With rVV10, we obtain for the neutral Se vacancy (VSe) (site 1 of 5) in Ti2Pt2Se5Te3 (P3m1) (36-site supercell) a near-Fermi-level density of states (DOS, window half-width ≈ 0.4 eV) of 0.501 states/eV per atom, a spin polarization near EF of 16.13 %, a net μ_spin per cell of 2.225 μB and a maximum atom-resolved spin moment of 0.610 μB. Calculations on P at the Te position (PTe) in stannite-type Cu2CdSnTe4 (substitution level 1/16) with DFT-r2SCAN yield a computed HOMO-LUMO gap of 0.000 eV. With DFT-r2SCAN, we obtain for the neutral Sr vacancy (VSr) in a sheet of Sr2CaI6 (45-site supercell) a net μ_spin per cell of 2 μB and a maximum atom-resolved spin moment of 0.419 μB. With optB88-vdW, we obtain for Ni at the Cu position (NiCu) (site 1 of 2) in enargite Cu3AsS4 (substitution level 1/12) (remark: doubtful: it includes the strain energy of another functional's geometry) an energy of substitution of -0.07 eV. With DFT-HSE06, we obtain for neutral Li in an interstitial position (Li_i) in CoBiAsO5 (P-1) (32-site supercell) a computed HOMO-LUMO gap of 0.735 eV, a net μ_spin per cell of 11 μB and a maximum atom-resolved spin moment of 2.685 μB. With DFT-r2SCAN, we obtain for FeCN2 (iron(II) carbodiimide) (P63/mmc) (remark: not the ground state) a maximum atom-resolved spin moment of 3.573 μB. With DFT-r2SCAN, we obtain for Li3AlCu12 (Im-3m) an E_form of -0.06 eV/atom. Calculations on the Ba3Se2Po (11-20) surface (P-3m1) (9.5 Å thin film) with HISS+SOC yield an E_vac − E_VBM of 3.97 eV. Calculations on Sr substituting for Ca in CaAgZn4 (F-43m) (1 in 4) with DFT-HSE06 yield a near-Fermi-level density of states (DOS, window half-width ≈ 0.4 eV) of 0.348 states/eV per atom. With r2SCAN+rVV10, we obtain for neutral H in an interstitial position (H_i) in Y3In3TiS8 (R-3m) (30-atom cell, μi = μi(pure element)) an E_form of 1.11 eV. Calculations on a nanosheet of TaSn3S8 (C2/m) (1-layer slab) with HSE06+D3(BJ) yield a near-Fermi-level density of states (DOS, window half-width ≈ 0.2 eV) of 0.116 states/eV per atom. Calculations on As at the S position (AsS) (site 4 of 6) in CdS (cadmium(II) sulfide) (Cm) (substitution level 1/24) with DFT-PBEsol (remark: doubtful: the moment doesn't fit the electron count, so bands are partly filled on this k-mesh) yield a net μ_spin per cell of 0.556 μB and a maximum atom-resolved spin moment of 0.180 μB. Calculations on the CaTl2Br4 (1 0 0) surface (C2/m) (6.1 Å thin film) with DFT-HSE06 yield a specific surface energy of 0.07 J/m^2. With DFT-PBEsol, we obtain for the (010) surface of ScAu5 (C2/m) (8.1 Å film) a specific surface energy of 1.35 J/m^2. With DFT-r2SCAN, we obtain for Ca2MgPAs (Cmc21) an E_form of -1.26 eV/atom. With DFT-r2SCAN, we obtain for the AlTiSiN (11-20) surface (P63mc) (5.7 Å thin film) (remark: doubtful: the cells may differ in a second way, such as a distortion that only some of them made, so their differences needn't come from the stated change) a near-Fermi-level density of states (DOS, window half-width ≈ 0.2 eV) of 0.377 states/eV per atom.